Compound  Space group  System  Functional  Remark  Result
H adatom on Ir(111) precovered with 3.7 N atoms per nm²  -  A = 1.61 nm²  RPBE//rev-vdW-DF2  the same calculation in rev-vdW-DF2 missed its lab check on clean surfaces; the clean surface's cell may differ in width  E_ads − E_ads(clean surface), positive if weaker 0.06 eV
reaction intermediate for cleavage of the Cd–Te bond in Cd(OH)(H2O)2-TeH (CdTe cluster model) by HF in aqueous solution  -  3 further explicit waters, etchant at 1 mol/L, a path on which the metal first binds the new group; at this point: with the bond whole and a new group other than water on the metal  B3LYP-D4/C-PCM  -  Cd–Te(leaving group) distance 2.740 Å; internuclear separation R(Cd–F) of the new bond 2.275 Å; new bond–leaving group bond angle 128 degrees
hydroxylated h-La2O3(0001) with 10.0 OH nm⁻²  -  surface O atom (bonded to 5 La; 3.3 Å below the adsorbate-free surface's top heavy atom) beside reacted F2 (split into 2 × F (on La)), surface coverage 0.83 nm⁻²  HSE06 ΔSCF on r2SCAN+rVV10 geometries  its lab check passed, but had no case like this; one of several forms of this termination; the surface is metastable, as it has a lower form; other products may be lower; a little less sure, as it converged slowly  EB(O 1s) (adsorbate-free surface E_vac = 0, calibrated to one experimental line) 531.75 eV
zinc-blende CdTe  F-43m  interstitial Au  HSE06 hybrid DFT  -  shortest Au–Te bond length, q = +1 2.77 Å
N on O's site near the interface of Al2O3 on Al0.25Ga0.75N(0001)  -  4.5 Å into the amorphous Al2O3 from interface 2, the N face, (000-1), of Al0.25Ga0.75N against Al2O3, at a site bonded to 3 Al  TASK  one site in one model; the same calculation in HSE06 missed its lab check  E(+1/0) − EV, with EV of Al0.25Ga0.75N 0.83 eV; E(0/-1) − EV, with EV of Al0.25Ga0.75N 1.32 eV
α-cristobalite SiO2(101) with a single-silanol density of 4.9 nm⁻²  -  band of the antisymmetric C-H stretch of CH3 bonded to Al (6 modes per cell) at the reacting site after the step O-SiMe3* + [AlMe2(OiPr)]2 → O-Al2Me3(OiPr)2* + SiMe4 (earlier: SiMe3(NMe2) binds at O-H and loses NMe2 as HNMe2), simulation cell of 1.6 nm²  DFT (PBEsol)  such values missed their lab check in r2SCAN+rVV10; the product may have lower forms  intensity-weighted average harmonic wavenumber 3015 cm^-1
Si-N bond breaking by aqueous NH4⁺/HF2⁻ etchant in the Si nitride model cluster Si(NH2)3-N(SiH3)2  -  1 M pre-complexed etchant, +3 explicit H2O, associative route  ωB97M-V/SMD//B3LYP-D4  this method missed its lab check; the change with temperature is unreliable; probably overstates the barrier, as another protonated group would leave first; a lower path may exist; ωB97M-V's Si-N barriers are far below those from measured etch rates  base-10 logarithm of the per-bond Eyring rate in s⁻¹ at 80 °C and a pre-associated etchant concentration of 1 mol L⁻¹ -2.0
amorphous In-Ga-O with In:Ga = 1:2  -  O atom (bonded to 3 In at 2.04 to 2.30 Å), melt-quench model no. 6, without defects  HSE06 on r2SCAN geometries  such values missed their lab check; a learned potential made the glass  ¹⁷O C_Q 6.08 MHz
OH on the rutile GeO2 (110) surface, bare  -  intact molecule, surface coverage 0.93 nm^-2  HSE06-D3//r2SCAN+rVV10  not checked against measurements; the program warned about an electronic state; a self-trapped state could be lower; the gap nearly closes, so it's sensitive to the cell and method; depends on the slab's thickness  adsorbate binding energy Eb (more negative = stronger binding) -0.55 eV
gallium nitride GaN  -  Ga_i–P_N pair, ground-state structure at each charge state q  r2SCAN meta-GGA  not checked against measurements  relaxation volume in charge state +1 with the Fermi level at the valence band maximum 33.0 Å^3; charge-state +1 relaxation volume, Fermi level pinned to the conduction band edge 38.7 Å^3; dΔE_f/dε for (001) in-plane biaxial strain (positive in tension), q = +1, εF = 0 at the VBM -425 meV/%; lowest slope of formation energy vs. tensile strain among defect orientations, uniaxial stress along [100], charge +1, Fermi level at the valence band maximum -198 meV/%; max. dE_f/dε over orientations (uniaxial stress ∥ [100], tensile ε > 0, q = +1, EF = E_VBM) -90 meV/%
(Bi, Sc) co-substituted perovskite SrTiO3 (4 Bi on Sr sites and 4 Sc on Ti sites per 8 formula units)  -  1 SQS cell, stress = 0  r2SCAN+rVV10  not checked against measurements  E − 0.5 E(perovskite SrTiO3) − 0.5 E(perovskite BiScO3) 95.1 meV per formula unit
surface reaction SiClI2_ads → SiClI_ads + I_ads on NiSi(010) terminated by both Ni and Si atoms (axis convention b < a < c)  -  -  RPBE//rev-vdW-DF2  the barrier may be too low, as DFT didn't follow the whole path  energy barrier for the surface reaction from the adsorbed initial state 0.43 eV
hafnium oxide HfO2  Pca2_1  Va_O–Mg_Hf pair, charge +1, spin 1/2, on the O site with 3 Hf at a mean 2.10 Å, about C1 symmetry, nucleus: Hf with 7 O at 2.04 to 2.24 Å, 2.24 Å from the atom with the most spin  r2SCAN on HSE06 geometries  this charge is never the stable one; the electron may be partly the host's own  atomic spin population (Voronoi partitioning) -0.012 electrons
α-Al2O3  R-3c  Au on Al's site, charge -1, spin 1/2, about C1 symmetry, nucleus: O with 3 Al at 1.77 to 1.88 Å and 1 Au at 2.15 Å, 2.15 Å from the atom with the most spin  r2SCAN on HSE06 geometries  in a test radical the isotropic part was over 25% off the all-electron value  isotropic hyperfine parameter a for ¹⁷O 6.84 MHz; ¹⁷O anisotropic HFCC A_aniso (A∥ = A_iso + 2A_aniso) 1.23 MHz
H-covered Si(111) with one adatom bound to each topmost Si  -  etch step (*Si)3SiH + Br(g) → (*Si)3Si• + HBr(g) (Br• taking H), in-plane cell area of 1.15 nm²  r2SCAN+rVV10  the saddle may be that of another motion; so low a frequency is only rough  lower limit of the transition-state imaginary vibrational frequency 14 cm^-1
BaF2(111)  -  ligand transfer F* + BCl3 → Cl* + BFCl2, which hands Cl to a top Ba atom (originally bonded to 7 F), 1.48 nm² cell  r2SCAN+rVV10  the saddle may be that of another motion  Bader charge of the reacting F atom at the transition state -0.87 e; Bader charge of the reacting B atom at the transition state 2.25 e; Bader charge of the reacting Cl atom at the transition state -0.78 e
F-43m AlAs with [Mg_Al] = 1.4×10²¹ cm⁻³ (6.25% of Al sites)  -  without spin-orbit coupling, periodic arrangement of neutral dopant atoms, undoped bulk r2SCAN cell dimensions  r2SCAN meta-GGA  not checked against measurements  number of free holes contributed by each dopant atom 1
amorphous Al2O3 between TaN(001) electrodes with 4.8 more O per nm²  -  N atom (bonded to 6 Ta at 2.18 to 2.29 Å; 3.2 Å from the defect's centre; 4.4 Å into the electrode from the electrode's outer plane) at an N vacancy (4.4 Å into the electrode from the electrode's outer plane) in a stack  LAK ΔSCF on r2SCAN geometries  atoms' shifts narrowly missed their lab check; one small model of the interface; the stack has a lower, rebuilt form  N 1s BE (vs. EF, calibrated to one measured line) 397.71 eV; shift in the nitrogen 1s binding energy from its average in the interior of the electrode in the structure without the defect -0.39 eV
monoclinic ZrO2  P21/c  vanadium (V, which isn't a vacancy) on Zr's site, net spin 0 μB at charge +1 and 1 μB at charge 0  DD-r2SCAN  the host also self-traps holes; such values missed their lab check  vertical emission energy for radiative capture of a hole by the defect in charge state 0 0.94 eV; vertical excitation energy from the VBM to the defect level, initial charge state +1 3.31 eV
rock salt ZnS with Mg on 33.3% of the cation sites  -  stress-free, one quasi-random Zn32Mg16S48 cell  r2SCAN meta-GGA  the same calculation in HSE06 missed its lab check  computed VBM–CBM gap (counting any defect levels) 1.16 eV
hydrolysis of the Si–N bond in the silicon nitride cluster model Si(NH2)3-NH2 by water in aqueous solution  -  2 additional explicit water molecules, pure water, associative mechanism  ωB97M-V/C-PCM//B3LYP-D4  this method missed its lab check  reactant-complex free energy at 25 °C, referenced to the free reactants 22.2 kJ/mol; first transition-state free energy referenced to the reactants at infinite separation (silicon–oxygen bond formation, 25 °C) 82.2 kJ/mol; Gibbs free energy of the intermediate (adduct) relative to the separated reactants at 25 °C 5.9 kJ/mol; Gibbs free energy of TS2 (Si–N bond cleavage) relative to the separated reactants at 25 °C 4.3 kJ/mol; G(product complex) − G(separated reactants) at 25 °C -28.3 kJ/mol
the reaction AlHI* → AlH* + I* on Al/Cu-terminated η2-CuAl(001) (axes b < c < a)  -  -  harmonic transition-state theory on optB88-vdW//rev-vdW-DF2  the same calculation in rev-vdW-DF2 missed its lab check on barriers  log10 k_fwd (s⁻¹) at 200 °C 9.7; log10 k_fwd (s⁻¹) at 300 °C 10.2; log10 k_fwd (s⁻¹) at 400 °C 10.5; log₁₀(k_−1/s⁻¹), reverse step, per site with θ = 1 for each reacting adsorbate, T = 300 °C 8.0
AlHI(a) → AlI(a) + H(a) on the Al-terminated (10-11) face of Ni2Al3  -  -  optB88-vdW//rev-vdW-DF2  the same calculation in rev-vdW-DF2 missed its lab check  energy barrier for the surface reaction from the adsorbed initial state 0.30 eV
Ca-Ti co-doped h-BN-like GaN (8.33% Ca, 8.33% Ti of cation sites), constrained to be planar  -  on a wurtzite-phase (0001) template at +2% epitaxial strain, single quasirandom Ga40Ca4Ti4N48 supercell  r2SCAN meta-GGA  not checked against measurements  lattice constant a 3.311 Å; c lattice parameter 4.810 Å